{"compound": "Zr2Ti2Ru3N7", "space_group": "R3m", "system": "(0001) plane strained biaxially by -1.5%, remaining dimensions unchanged", "method": "r2SCAN", "mean distance to the nearest neighbour [Å]": 2.106, "shortest distance from Ti to its first shell of neighbours [Å]": 2.018, "longest distance from Ti to its first shell of neighbours [Å]": 2.252}
{"compound": "NbCu7", "space_group": "Fm-3m", "system": "(001) plane strained biaxially by +1.6%, remaining dimensions unchanged", "method": "PBEsol", "mean distance to the nearest neighbour [Å]": 2.620, "shortest distance from Cu to its first shell of neighbours [Å]": 2.620, "longest distance from Cu to its first shell of neighbours [Å]": 2.641}
{"compound": "Ca3CoO", "space_group": "Pm-3m", "system": "120° spin spiral", "method": "PBEsol", "mean distance to the nearest neighbour [Å]": 2.531}
{"compound": "NbPt", "space_group": "P2/m", "system": "[001], [010] shear strain component = +1.12%", "method": "r2SCAN", "mean distance to the nearest neighbour [Å]": 2.795, "shortest distance from Nb to its first shell of neighbours [Å]": 2.794, "longest distance from Nb to its first shell of neighbours [Å]": 2.997}